DFT results

formula  space group  case  theory  remark  result
zinc blende GaSb  F-43m  Si dopant on a Ga site (Si_Ga), charge +1, no free-carrier scattering, 1e20 defects/cm³  HSE06 (partly with r2SCAN force constants) + T-matrix and Boltzmann transport  the same calculation in r2SCAN missed its lab check on dopants that give free carriers; the defect's scattering is probably a little low  mean phonon-defect scattering rate τ⁻¹ at a frequency of 0.5 THz 0.0090 ns⁻¹; mean phonon-defect scattering rate τ⁻¹ at a frequency of 1 THz 0.19 ns⁻¹; mean phonon-defect scattering rate τ⁻¹ at a frequency of 1.5 THz 4.2 ns⁻¹; mean phonon-defect scattering rate τ⁻¹ at a frequency of 2 THz 25 ns⁻¹; mean phonon-defect scattering rate τ⁻¹ at a frequency of 3 THz 25 ns⁻¹
CHCHCCCH adsorbed on the Co/Si-terminated CoSi(100) surface  -  -  rev-vdW-DF2  this method missed its lab check  ΔEf [CH4(g)/H2(g) reference] 6.21 eV
H_ad–Re_Mo complex, free-standing 2H-phase MoS2 single layer  -  -  r2SCAN+rVV10  not checked against measurements  pairing energy (neutral defects, positive = bound) 0.78 eV
zinc blende GaAs  F-43m  Mo dopant on a Ga site (Mo_Ga)  r2SCAN with HSE06 band edges  a charge may not be stable  zero-phonon line energy E_ZPL for capture of a hole by the defect with charge 0 0.95 eV; relaxation energy for hole capture in charge state 0 0.21 eV; mean phonon energy ħω for hole capture at q = 0 21 meV; HR factor S, lower limit (h⁺ capture, charge state 0) 9.8; crossing-point barrier for nonradiative multiphonon hole capture by the center in charge state 0 0.66 eV; emission bandwidth at 300 K for hole capture by a center of charge 0 0.25 eV
gas-phase reaction SiI3N(C(CH3)(NCH3))(CH3) → CH3NC(CH3)NCH2 + SiHI3  -  -  PBE0-D3(BJ)  -  magnitude of the imaginary frequency at the transition state 522 1/cm; TS C···H distance (bond cleavage) 1.677 Å; TS Si···N distance (bond cleavage) 2.965 Å; transition-state Si–H distance for the bond being formed 1.538 Å
activated complex through which NbCl5 and Al(CH3)3 exchange ligands in the gas phase to form Nb(CH3)Cl4 and Al(CH3)2Cl  -  singlet path, step 2 of 2  ωB97X-D3(BJ)  -  separation of the aluminum and chlorine atoms between which the reaction forms a bond 2.17 Å; MBO of the Al–Cl bond that forms in the reaction 0.86
the gas-phase dissociative electron attachment e⁻ + MoSF2 → MoF2⁻ + S  -  -  CCSD(T)//ωB97X-D3(BJ)  not checked against measurements; a large triples correction; a ground state's spin is unsure  minimum energy thermochemically required for the reaction at 0 K 3.27 eV
surface dissociation step CH3CHCH2* + * → CH3CCH2* + H* on Al/Rh-terminated RhAl(110)  -  -  harmonic transition-state theory on RPBE//rev-vdW-DF2  -  decadic logarithm of the forward rate coefficient in s⁻¹ at 200 °C 3.6; decadic logarithm of the forward rate coefficient in s⁻¹ at 300 °C 5.2; decadic logarithm of the forward rate coefficient in s⁻¹ at 400 °C 6.3; base-10 logarithm of the per-site reverse rate constant in s⁻¹ at 300 °C and unit coverages 8.9; log10 of the reactive sticking probability at 300 °C -10.7
Sr-doped wurtzite ZnO with Sr on 8.33% of cation sites  -  stress-free, one quasi-random Zn44Sr4O48 cell  LDA  not checked against measurements  square of the thickness-mode electromechanical coupling factor kt 9.0 %
Al-for-Ru substitution in amorphous Ru50Ti50  -  mean over sites  RPBE on r2SCAN geometries  not checked against measurements; a learned potential made the glass; sites were chosen for an easy hop of the host's atom  binding energy with an adjacent ruthenium vacancy, positive when binding is favorable -0.19 eV; migration barrier into a neighboring Ru vacancy 0.38 eV
(OH + H)/Si(100)-(2×1) (one pair per dimer, all OH on one side of the row, then OH → Cl at 1.7 nm⁻²)  -  recoil ejection of Cl from the surface, kick along the outward normal to the Cl atom, which has 1 Cl-Si bond to the surface and lies 0.10 Å below the highest atom, 1.18 nm² cell at 0 K  r2SCAN+rVV10 on r2SCAN geometries  the same calculation in r2SCAN missed its lab check on differences between elements' cohesive energies  frozen-geometry removal energy E_rem of neutral Cl 4.29 eV
amorphous MoO3 with 4.1 OH per nm² (a model of molybdenum's native oxide)  -  reaction [C2H3O2]* + Hf(NMe2)4 → NMe2* + [C2H3O2]Hf(NMe2)3* (Hf(NMe2)4 = tetrakis(dimethylamido)hafnium) at a full inhibitor layer of acetic acid (bound by AcOH + OH* → C2H3O2* + H2O; 4.1 per nm²), 1.46 nm² cell  optB88-vdW//r2SCAN+rVV10  not checked against measurements; a lower path may exist; a structure isn't fully relaxed; from a constrained structure, not a true saddle; one patch of a glass that a learned potential made; the reference layer relaxed to a lower form  transition-state energy relative to the separated reactants -1.31 eV